DFT results

At the r²SCAN level, Pt3 Rh2 V3 [Immm] shows a plasma frequency of 3.15 eV, a rms Fermi velocity of 2.95 ×10⁵ m/s, a resistivity times mean free path of 16.4 ×10⁻¹⁶ Ω m², a lowest plasma frequency of 2.16 eV, a highest plasma frequency of 3.64 eV and a resistivity times mean free path along best axis of 12.3 ×10⁻¹⁶ Ω m².
According to r²SCAN, Hf2ZrZn [P4/mmm] has a plasma frequency of 4.23 eV, a rms Fermi velocity of 3.92 ×10⁵ m/s, a resistivity times mean free path of 11.4 ×10⁻¹⁶ Ω m², a lowest plasma frequency of 2.85 eV, a highest plasma frequency of 4.77 eV and a resistivity times mean free path along best axis of 9.18 ×10⁻¹⁶ Ω m².
At the r²SCAN level, Cu1 Ni5 Sb2 [I4/mmm] shows a plasma frequency of 4.53 eV, a rms Fermi velocity of 3.63 ×10⁵ m/s, a resistivity times mean free path of 10.2 ×10⁻¹⁶ Ω m², a lowest plasma frequency of 4.44 eV, a highest plasma frequency of 4.69 eV and a resistivity times mean free path along best axis of 9.74 ×10⁻¹⁶ Ω m².
According to r²SCAN, Hf8Pd3Cu [P4/mmm] has a plasma frequency of 3.75 eV, a rms Fermi velocity of 4.21 ×10⁵ m/s, a resistivity times mean free path of 16.2 ×10⁻¹⁶ Ω m², a lowest plasma frequency of 2.51 eV, a highest plasma frequency of 4.23 eV and a resistivity times mean free path along best axis of 12.9 ×10⁻¹⁶ Ω m².
At the r²SCAN level, As1 Co1 Ta2 [P21/m] shows a plasma frequency of 3.13 eV, a rms Fermi velocity of 3.56 ×10⁵ m/s, a resistivity times mean free path of 18.9 ×10⁻¹⁶ Ω m², a lowest plasma frequency of 2.48 eV, a highest plasma frequency of 4.00 eV and a resistivity times mean free path along best axis of 12.0 ×10⁻¹⁶ Ω m².
At the r²SCAN level, Cu1 Nb1 Pd1 Rh1 [I-4m2] shows a plasma frequency of 4.84 eV, a rms Fermi velocity of 5.39 ×10⁵ m/s, a resistivity times mean free path of 11.6 ×10⁻¹⁶ Ω m², a lowest plasma frequency of 4.41 eV, a highest plasma frequency of 5.61 eV and a resistivity times mean free path along best axis of 8.68 ×10⁻¹⁶ Ω m².
At the r²SCAN level, Nb8 Ru1 [I4/mmm] shows a plasma frequency of 6.12 eV, a rms Fermi velocity of 5.17 ×10⁵ m/s, a resistivity times mean free path of 7.51 ×10⁻¹⁶ Ω m², a lowest plasma frequency of 5.51 eV, a highest plasma frequency of 7.19 eV and a resistivity times mean free path along best axis of 5.38 ×10⁻¹⁶ Ω m².
At the r2SCAN+rVV10 level, Ge1 La6 P2 Se3 [C2/m] shows a plasma frequency of 3.52 eV, a rms Fermi velocity of 6.46 ×10⁵ m/s, a resistivity times mean free path of 26.1 ×10⁻¹⁶ Ω m², a lowest plasma frequency of 3.37 eV, a highest plasma frequency of 3.63 eV and a resistivity times mean free path along best axis of 24.6 ×10⁻¹⁶ Ω m².
At the r²SCAN level, Ti3 V1 Zn2 [P4/mmm] shows a plasma frequency of 1.78 eV, a rms Fermi velocity of 1.92 ×10⁵ m/s, a resistivity times mean free path of 32.0 ×10⁻¹⁶ Ω m², a lowest plasma frequency of 1.28 eV, a highest plasma frequency of 1.98 eV and a resistivity times mean free path along best axis of 26.1 ×10⁻¹⁶ Ω m².
At the r²SCAN level, Ce1 S1 Se1 Y1 [R3m] shows a plasma frequency of 3.21 eV, a rms Fermi velocity of 4.22 ×10⁵ m/s, a resistivity times mean free path of 22.5 ×10⁻¹⁶ Ω m², a lowest plasma frequency of 2.45 eV, a highest plasma frequency of 3.53 eV and a resistivity times mean free path along best axis of 19.3 ×10⁻¹⁶ Ω m².
According to r²SCAN, Au1 Ir1 La2 Pd1 [P4/nmm] has a plasma frequency of 3.78 eV, a rms Fermi velocity of 6.22 ×10⁵ m/s, a resistivity times mean free path of 22.1 ×10⁻¹⁶ Ω m², a lowest plasma frequency of 2.45 eV, a highest plasma frequency of 4.29 eV and a resistivity times mean free path along best axis of 17.4 ×10⁻¹⁶ Ω m².
At the r²SCAN level, ErNiSi2 [Cmcm] shows a plasma frequency of 4.80 eV, a rms Fermi velocity of 6.47 ×10⁵ m/s, a resistivity times mean free path of 14.7 ×10⁻¹⁶ Ω m², a lowest plasma frequency of 3.92 eV, a highest plasma frequency of 5.24 eV and a resistivity times mean free path along best axis of 12.4 ×10⁻¹⁶ Ω m².
According to r²SCAN, Cr1 Hf2 Zn1 [P4/mmm] has a plasma frequency of 3.72 eV, a rms Fermi velocity of 3.56 ×10⁵ m/s, a resistivity times mean free path of 14.0 ×10⁻¹⁶ Ω m², a lowest plasma frequency of 2.91 eV, a highest plasma frequency of 4.07 eV and a resistivity times mean free path along best axis of 11.6 ×10⁻¹⁶ Ω m².
According to r²SCAN, beta′-Ni2TiAl has a plasma frequency of 4.42 eV, a rms Fermi velocity of 3.37 ×10⁵ m/s and a resistivity times mean free path of 8.78 ×10⁻¹⁶ Ω m².
According to r2SCAN+rVV10, SrAu2Bi2 [I4/mmm] has a plasma frequency of 5.67 eV, a rms Fermi velocity of 10.6 ×10⁵ m/s, a resistivity times mean free path of 17.1 ×10⁻¹⁶ Ω m², a lowest plasma frequency of 1.93 eV, a highest plasma frequency of 6.80 eV and a resistivity times mean free path along best axis of 12.0 ×10⁻¹⁶ Ω m².
According to r²SCAN, Ag4 Au1 [C2/m] has a plasma frequency of 8.23 eV, a rms Fermi velocity of 13.3 ×10⁵ m/s, a resistivity times mean free path of 9.86 ×10⁻¹⁶ Ω m², a lowest plasma frequency of 7.96 eV, a highest plasma frequency of 8.46 eV and a resistivity times mean free path along best axis of 9.11 ×10⁻¹⁶ Ω m².
At the r²SCAN level, Pt2 Sr1 Ti2 [I4/mmm] shows a plasma frequency of 3.31 eV, a rms Fermi velocity of 3.67 ×10⁵ m/s, a resistivity times mean free path of 17.8 ×10⁻¹⁶ Ω m², a lowest plasma frequency of 2.72 eV, a highest plasma frequency of 3.57 eV and a resistivity times mean free path along best axis of 15.9 ×10⁻¹⁶ Ω m².
According to r²SCAN, As4 La1 Mn6 [P-6m2] has a plasma frequency of 1.84 eV, a rms Fermi velocity of 2.46 ×10⁵ m/s, a resistivity times mean free path of 37.6 ×10⁻¹⁶ Ω m², a lowest plasma frequency of 1.47 eV, a highest plasma frequency of 2.42 eV and a resistivity times mean free path along best axis of 22.5 ×10⁻¹⁶ Ω m².
According to r2SCAN+rVV10, As2 Sr1 Zr1 [R3m] has a plasma frequency of 1.75 eV, a rms Fermi velocity of 4.46 ×10⁵ m/s, a resistivity times mean free path of 77.1 ×10⁻¹⁶ Ω m², a lowest plasma frequency of 1.06 eV, a highest plasma frequency of 2.01 eV and a resistivity times mean free path along best axis of 61.4 ×10⁻¹⁶ Ω m².
According to r²SCAN, Ca2RhGa [P21/m] has a plasma frequency of 3.53 eV, a rms Fermi velocity of 4.90 ×10⁵ m/s, a resistivity times mean free path of 21.3 ×10⁻¹⁶ Ω m², a lowest plasma frequency of 2.04 eV, a highest plasma frequency of 4.53 eV and a resistivity times mean free path along best axis of 13.4 ×10⁻¹⁶ Ω m².
According to r²SCAN, Ag1 Ca2 Pd2 [Immm] has a plasma frequency of 4.79 eV, a rms Fermi velocity of 7.99 ×10⁵ m/s, a resistivity times mean free path of 17.4 ×10⁻¹⁶ Ω m², a lowest plasma frequency of 4.23 eV, a highest plasma frequency of 5.17 eV and a resistivity times mean free path along best axis of 15.4 ×10⁻¹⁶ Ω m².
At the r²SCAN level, Co1 Pd2 Pt6 [P-6m2] shows a plasma frequency of 6.38 eV, a rms Fermi velocity of 4.66 ×10⁵ m/s, a resistivity times mean free path of 6.71 ×10⁻¹⁶ Ω m², a lowest plasma frequency of 2.82 eV, a highest plasma frequency of 7.55 eV and a resistivity times mean free path along best axis of 4.87 ×10⁻¹⁶ Ω m².
At the r²SCAN level, Ag5 Ga1 Pd6 [Immm] shows a plasma frequency of 5.36 eV, a rms Fermi velocity of 8.73 ×10⁵ m/s, a resistivity times mean free path of 15.6 ×10⁻¹⁶ Ω m², a lowest plasma frequency of 5.18 eV, a highest plasma frequency of 5.52 eV and a resistivity times mean free path along best axis of 13.9 ×10⁻¹⁶ Ω m².
According to r²SCAN, In6 Mg1 Sr1 [P4/mmm] has a plasma frequency of 5.17 eV, a rms Fermi velocity of 9.08 ×10⁵ m/s, a resistivity times mean free path of 17.6 ×10⁻¹⁶ Ω m², a lowest plasma frequency of 4.68 eV, a highest plasma frequency of 5.40 eV and a resistivity times mean free path along best axis of 17.0 ×10⁻¹⁶ Ω m².
At the r²SCAN level, Al1 Cu8 Si2 [Immm] shows a plasma frequency of 6.09 eV, a rms Fermi velocity of 8.55 ×10⁵ m/s, a resistivity times mean free path of 12.1 ×10⁻¹⁶ Ω m², a lowest plasma frequency of 5.59 eV, a highest plasma frequency of 6.91 eV and a resistivity times mean free path along best axis of 9.53 ×10⁻¹⁶ Ω m².
According to r2SCAN+rVV10, Bi3 Rh1 Sr1 [Pmn21] has a plasma frequency of 3.06 eV, a rms Fermi velocity of 4.24 ×10⁵ m/s, a resistivity times mean free path of 25.4 ×10⁻¹⁶ Ω m², a lowest plasma frequency of 2.91 eV, a highest plasma frequency of 3.17 eV and a resistivity times mean free path along best axis of 23.8 ×10⁻¹⁶ Ω m².
At the r²SCAN level, Al2 Mg1 Pt9 [P4/mmm] shows a plasma frequency of 4.88 eV, a rms Fermi velocity of 4.33 ×10⁵ m/s, a resistivity times mean free path of 9.76 ×10⁻¹⁶ Ω m², a lowest plasma frequency of 4.41 eV, a highest plasma frequency of 5.10 eV and a resistivity times mean free path along best axis of 9.02 ×10⁻¹⁶ Ω m².
According to r²SCAN, Ba3Au3In [C2/m] has a plasma frequency of 2.43 eV, a rms Fermi velocity of 3.58 ×10⁵ m/s, a resistivity times mean free path of 31.8 ×10⁻¹⁶ Ω m², a lowest plasma frequency of 1.93 eV, a highest plasma frequency of 2.66 eV and a resistivity times mean free path along best axis of 25.8 ×10⁻¹⁶ Ω m².
According to r²SCAN, Ru6 Sc1 Ti5 [Immm] has a plasma frequency of 4.50 eV, a rms Fermi velocity of 6.95 ×10⁵ m/s, a resistivity times mean free path of 17.7 ×10⁻¹⁶ Ω m², a lowest plasma frequency of 4.39 eV, a highest plasma frequency of 4.62 eV and a resistivity times mean free path along best axis of 16.7 ×10⁻¹⁶ Ω m².
According to r²SCAN, O10 Pa4 Sr1 [I4/mmm] has a plasma frequency of 1.08 eV, a rms Fermi velocity of 1.40 ×10⁵ m/s, a resistivity times mean free path of 63.8 ×10⁻¹⁶ Ω m², a lowest plasma frequency of 0.49 eV, a highest plasma frequency of 1.28 eV and a resistivity times mean free path along best axis of 46.0 ×10⁻¹⁶ Ω m².
According to r²SCAN, Ge1 La2 Zn2 [C2/m] has a plasma frequency of 1.52 eV, a rms Fermi velocity of 2.87 ×10⁵ m/s, a resistivity times mean free path of 66.8 ×10⁻¹⁶ Ω m², a lowest plasma frequency of 1.33 eV, a highest plasma frequency of 1.72 eV and a resistivity times mean free path along best axis of 54.0 ×10⁻¹⁶ Ω m².
At the r2SCAN+rVV10 level, La5 S2 Se5 [C2/m] shows a plasma frequency of 1.77 eV, a rms Fermi velocity of 4.67 ×10⁵ m/s, a resistivity times mean free path of 74.7 ×10⁻¹⁶ Ω m², a lowest plasma frequency of 0.92 eV, a highest plasma frequency of 2.59 eV and a resistivity times mean free path along best axis of 36.4 ×10⁻¹⁶ Ω m².